- Gd(NO3)(OH)2 [P21]: B3LYP theoretical min. direct gap 5.96 eV